{"compound": "Cu2InGaTe4", "space_group": "I-42m", "system": "Al substituting for In, 1 in 4", "method": "r2SCAN meta-GGA", "lattice constant a [Å]": 6.112, "lattice constant c [Å]": 12.18, "mean distance from the doped site to its 4 nearest neighbours [Å]": 2.673, "change in volume per atom [%]": -1.205}
{"compound": "trigonal Al2As3Ga", "space_group": "#156", "system": "neutral V(As) (next to 1 Al and 3 Ga), 24-atom supercell", "method": "rSCAN", "computed gap between filled and empty levels [eV]": 0.000}
{"compound": "tetragonal BiLa2Rh2", "space_group": "#127", "method": "DFT (PBEsol)", "remark": "doubtful", "density of states within about 0.2 eV of the Fermi level [states/eV per atom]": 0.712}
{"compound": "orthorhombic In3Mg2Rh", "space_group": "#51", "system": "neutral O(i), vs. pure elements, 24 atoms/cell", "method": "HSE06 hybrid DFT", "remark": "doubtful: it includes the strain energy of another functional's geometry", "defect formation energy [eV]": -1.16}
{"compound": "monoclinic Hg3Pb3SeTe5", "space_group": "#8", "method": "PET-OMAD-S (machine-learned potential)", "volume [Å³/atom]": 34.7}
{"compound": "BaSr2Ag6", "space_group": "P6/mmm", "method": "HISS", "computed band gap [eV]": 0.00}
{"compound": "EuGe2-type BaSi2", "system": "Ta(Ba), 11.1% Ta substitution", "method": "r2SCAN meta-GGA", "mean distance from the doped site to its 6 nearest neighbours [Å]": 2.756, "change in volume per atom [%]": -3.356}
{"compound": "Hf3S5Te", "space_group": "P3m1", "system": "Sb substituting for Te, 1 in 4", "method": "r2SCAN+D3(BJ)", "lattice constant a [Å]": 3.660, "lattice constant c [Å]": 18.27, "mean distance from the doped site to its 3 nearest neighbours [Å]": 2.947, "change in volume per atom [%]": -0.455}